Compound & Symmetry & Case & Method & Density of states within about 0.4 eV of the Fermi energy [states/eV per atom] \\
\hline
Rh9La3B2Ge & P-3m1 & C on the B site (C_{B}), C doping level: 16.7% & HSE06 & 0.415 \\
Ti2As & P31m & - & PBEsol & 0.963 \\
V5B2P & I4/mcm & neutral P-on-vanadium antisite (P_{V}) (14-fold site), 32 atoms per supercell & HSE06 & 0.312 \\
Pt3CuAl8 intermetallic & C2/m & - & PBEsol & 0.368 \\